Computed values

formula; symmetry; system; method; remark; initial-state ΔEB(In 3d), defective minus perfect crystal, for a single atom 3.1 Å from the defect centre (lower signed value of 2 site types there) [eV]; initial-state In 3d core-level binding energy shift relative to the pristine crystal for an atom 3.1 Å from the defect center (higher value of 2 inequivalent site types at that distance) [eV]; initial-state In 3d core-level binding energy shift relative to the pristine crystal for an atom 3.2 Å from the defect center [eV]; initial-state In 3d core-level binding energy shift relative to the pristine crystal for an atom 3.6 Å from the defect center [eV]; initial-state In 3d core-level binding energy shift relative to the pristine crystal for an atom 3.7 Å from the defect center [eV]
bixbyite diindium trioxide; Ia-3; V_In–N_O complex, defect charge +2, In site with CN = 6, host d(In–O) = 2.13–2.23 Å; DFT-r2SCAN; such values missed their lab check, which had only other elements; 0.74; 1.16; 0.92; 1.08; 0.99